amorphous SiO2 on amorphous InGaZnO4, Zn atom (bonded to 4 O at 1.94 to 2.22 Å and 1 Cl at 2.43 Å; bonded to the added Cl; 0.2 Å into the amorphous InGaZnO4 from the interface) at an O vacancy with added Cl (charge +1; 2.5 Å into the amorphous InGaZnO4 from the interface) in a stack; HSE06 (remark: one small model of the interface; includes a wider rearrangement of the stack); net charge on Zn from ground-state IAO population analysis: 1.53 e